First-principles data

formula & space group & system & theory & work function [eV] \\
\hline
InGaN2 & R-3m & (10-10) surface, 5.5 Å film & r²SCAN & 5.0 \\